First-principles data

* CaSn2S5 (calcium tin sulfide) in P-1: r2SCAN+SOC (remark: doubtful: it includes the strain energy of another functional's geometry) ΔH_f -0.92 eV per atom
* Cs2Cd2Br5Cl in I4/mmm: LDA electron effective mass 0.14 m₀
* Sr-Pd-Sn-Bi compound Sr3PdSn3Bi2 in P-62m, (10-10) slab, t_film = 7.1 Å: r²SCAN (remark: doubtful) vacuum work function 2.71 eV
* RbCl2 in I4/mmm, S substituting for Cl (6-fold site), 1 in 20: r²SCAN total spin moment m_s of the cell 1 μ_B, largest local magnetic moment (spin contribution) 0.468 μ_B